The band of the C-H stretch of CH bonded to two C and Mg (5 modes per cell) at the reacting site after the step O-SiMe3* + MgCp2 → O-Mg(C5H5)* + Si(C5H5)Me3 (earlier: SiMe3(NMe2) binds at O-H and loses NMe2 as HNMe2) on (101) surface of α-cristobalite SiO2 with 4.9 Q³ silanols/nm² (lateral cell size 1.6 nm²) was studied in GGA-PBEsol (remark: not checked against measurements; the product may have lower forms), where its IR intensity per cell with the field normal to the surface equals 0.8 km/mol.